Computed values

[optB88-vdW//rev-vdW-DF2] reaction Ru(PhEt)(chd)* + O* → Ru(PhEt)* + cyclo[CH(O)CH2CH2CHCHCH]* on Ru(0001), PhEt: ethylbenzene, chd: 1,3-cyclohexadiene (remark: the same calculation in rev-vdW-DF2 missed its lab check; the path may rise further; only an estimate, as no saddle converged): E_act vs. separately adsorbed reactants = 1.07 eV
[rev-vdW-DF2] hydrogenation of the surface acac ligand to Hacac* by CH3OH*, leaving CH3O*, on Mo(110), Hacac: acetylacetone (enol), acac: acetylacetonate (remark: this method missed its lab check; a lower minimum lies just before the saddle): E_act vs. separately adsorbed reactants = 0.16 eV
[r²SCAN+rVV10//rev-vdW-DF2] the reaction CHCHCCHC* + O* → CCHCCHC* + OH* on Rh(111) (remark: the same calculation in rev-vdW-DF2 missed its lab check; the slab's lower magnetic state isn't used): E_act vs. separately adsorbed reactants = 1.81 eV